Simulation summary

Ta4CoAs [P4/mcc, #124]
functional: r2SCAN
Bader volume averaged over Ta sites: 16.2 Å³
Bader volume averaged over Co sites: 14.0 Å³
Bader volume averaged over As sites: 17.9 Å³

Ir2Ga [C2/m, #12]
functional: r2SCAN
Bader volume averaged over Ir sites: 16.1 Å³
Bader volume averaged over Ga sites: 10.4 Å³

La2YZrAs4 [P2/m, #10]
functional: r2SCAN+rVV10
Bader volume averaged over La sites: 22.3 Å³
Bader volume averaged over Y sites: 15.5 Å³
Bader volume averaged over Zr sites: 15.5 Å³
Bader volume averaged over As sites: 31.8 Å³

Sc2TiZn6 [P6/mmm, #191]
functional: r2SCAN
Bader volume averaged over Sc sites: 11.6 Å³
Bader volume averaged over Ti sites: 12.5 Å³
Bader volume averaged over Zn sites: 18.5 Å³

orthorhombic SiP
functional: r2SCAN+rVV10
Bader volume averaged over Si sites: 11.4 Å³
Bader volume averaged over P sites: 30.2 Å³

La4PN2 [Cmcm, #63]
functional: r2SCAN
Bader volume averaged over La sites: 23.4 Å³
Bader volume averaged over P sites: 30.1 Å³
Bader volume averaged over N sites: 16.6 Å³

RbInUCl6 [P-31c]
functional: r2SCAN+U
Bader volume averaged over Rb sites: 29.8 Å³
Bader volume averaged over In sites: 32.4 Å³
Bader volume averaged over U sites: 19.1 Å³
Bader volume averaged over Cl sites: 36.6 Å³

Sr2GaCmO5 [Fmmm]
functional: r2SCAN
Bader volume averaged over Sr sites: 15.9 Å³
Bader volume averaged over Ga sites: 8.6 Å³
average QTAIM atomic volume of Cm: 16.8 Å³
Bader volume averaged over O sites: 14.1 Å³

Ag4Te3S8 [R-3m, #166]
functional: r2SCAN
Bader volume averaged over Ag sites: 20.6 Å³
Bader volume averaged over Te sites: 20.2 Å³
Bader volume averaged over S sites: 25.7 Å³

LaScAu2Ga2 [P-3m1]
functional: r2SCAN
Bader volume averaged over La sites: 23.2 Å³
Bader volume averaged over Sc sites: 11.0 Å³
Bader volume averaged over Au sites: 27.6 Å³
Bader volume averaged over Ga sites: 18.4 Å³

CsKTiSe3 [C2/m]
functional: r2SCAN+rVV10
Bader volume averaged over Cs sites: 39.5 Å³
Bader volume averaged over K sites: 22.9 Å³
Bader volume averaged over Ti sites: 11.2 Å³
Bader volume averaged over Se sites: 44.2 Å³

TiPt6Cu3 [P2_1/m, #11]
functional: r2SCAN
Bader volume averaged over Ti sites: 8.6 Å³
Bader volume averaged over Pt sites: 17.1 Å³
Bader volume averaged over Cu sites: 10.4 Å³

YPO4·2H2O [C2/c, #15]
functional: r2SCAN+rVV10
Bader volume averaged over Y sites: 12.0 Å³
Bader volume averaged over H sites: 1.5 Å³
Bader volume averaged over P sites: 2.7 Å³
Bader volume averaged over O sites: 15.5 Å³

Yb3Cu2O4Br2 [I4/mmm, #139]
functional: r2SCAN+rVV10
Bader volume averaged over Yb sites: 14.2 Å³
Bader volume averaged over Cu sites: 10.2 Å³
Bader volume averaged over O sites: 11.1 Å³
Bader volume averaged over Br sites: 31.9 Å³

SrPdVO5 [P-1, #2]
functional: r2SCAN
Bader volume averaged over Sr sites: 16.4 Å³
Bader volume averaged over Pd sites: 13.7 Å³
Bader volume averaged over V sites: 7.5 Å³
Bader volume averaged over O sites: 14.1 Å³

La12Rh6In [Im-3, #204]
functional: r2SCAN
Bader volume averaged over La sites: 28.3 Å³
Bader volume averaged over Rh sites: 27.3 Å³
Bader volume averaged over In sites: 48.0 Å³

ascharite (Mg2[B2O4(OH)](OH))
functional: r2SCAN
Bader volume averaged over Mg sites: 4.7 Å³
Bader volume averaged over H sites: 1.6 Å³
Bader volume averaged over B sites: 1.5 Å³
Bader volume averaged over O sites: 14.3 Å³

LaZn11 [I4_1/amd, #141]
functional: r2SCAN
Bader volume averaged over La sites: 22.4 Å³
Bader volume averaged over Zn sites: 15.1 Å³

CsK2Np3S8 [Pc, #7]
functional: r2SCAN+rVV10
Bader volume averaged over Cs sites: 40.0 Å³
Bader volume averaged over K sites: 23.2 Å³
Bader volume averaged over Np sites: 19.3 Å³
Bader volume averaged over S sites: 35.1 Å³

Ce3AlVS7 [P63]
functional: r2SCAN
Bader volume averaged over Ce sites: 20.0 Å³
Bader volume averaged over Al sites: 5.0 Å³
Bader volume averaged over V sites: 10.6 Å³
Bader volume averaged over S sites: 27.5 Å³

RhSnIrO6 [P4_2nm, #102]
functional: r2SCAN
Bader volume averaged over Rh sites: 11.4 Å³
Bader volume averaged over Sn sites: 9.9 Å³
Bader volume averaged over Ir sites: 11.8 Å³
Bader volume averaged over O sites: 11.1 Å³

Tl4OBrCl [P21/m]
functional: r2SCAN+rVV10
Bader volume averaged over Tl sites: 31.0 Å³
Bader volume averaged over O sites: 15.3 Å³
Bader volume averaged over Br sites: 36.3 Å³
Bader volume averaged over Cl sites: 30.1 Å³

Sr4S3 [R-3m, #166]
functional: r2SCAN+rVV10
Bader volume averaged over Sr sites: 22.9 Å³
Bader volume averaged over S sites: 36.1 Å³

Bi2ScRhO6 [P2_1/c, #14]
functional: r2SCAN
Bader volume averaged over Bi sites: 16.8 Å³
Bader volume averaged over Sc sites: 8.2 Å³
Bader volume averaged over Rh sites: 11.7 Å³
Bader volume averaged over O sites: 12.0 Å³

Rb2NaCaCl5 [Cmcm, #63]
functional: r2SCAN+rVV10
Bader volume averaged over Rb sites: 26.5 Å³
Bader volume averaged over Na sites: 10.2 Å³
Bader volume averaged over Ca sites: 13.4 Å³
Bader volume averaged over Cl sites: 35.0 Å³

Cu2Fe3Sb(PO4)6 [P1, #1]
functional: r2SCAN+U
Bader volume averaged over Cu sites: 10.6 Å³
Bader volume averaged over Fe sites: 7.5 Å³
Bader volume averaged over Sb sites: 8.7 Å³
Bader volume averaged over P sites: 2.8 Å³
Bader volume averaged over O sites: 15.1 Å³

Nb5RuPt4 [P4/mmm, #123]
functional: r2SCAN
Bader volume averaged over Nb sites: 13.3 Å³
Bader volume averaged over Ru sites: 17.1 Å³
Bader volume averaged over Pt sites: 19.3 Å³

FeRh2Pt9 [P4/mmm, #123]
functional: r2SCAN
Bader volume averaged over Fe sites: 9.3 Å³
Bader volume averaged over Rh sites: 13.5 Å³
Bader volume averaged over Pt sites: 15.7 Å³

Ni2RhPd [I4/mmm, #139]
functional: r2SCAN
Bader volume averaged over Ni sites: 10.6 Å³
Bader volume averaged over Rh sites: 14.8 Å³
Bader volume averaged over Pd sites: 14.6 Å³

BiMn4Se8 [R-3m, #166]
functional: r2SCAN+rVV10
Bader volume averaged over Bi sites: 23.8 Å³
Bader volume averaged over Mn sites: 10.8 Å³
Bader volume averaged over Se sites: 30.8 Å³

BiTe2 [C2/m, #12]
functional: r2SCAN+rVV10
Bader volume averaged over Bi sites: 28.8 Å³
Bader volume averaged over Te sites: 38.3 Å³

Ba3CaRh2O9 [C2/c, #15]
functional: r2SCAN
Bader volume averaged over Ba sites: 23.2 Å³
Bader volume averaged over Ca sites: 10.4 Å³
Bader volume averaged over Rh sites: 9.9 Å³
Bader volume averaged over O sites: 13.3 Å³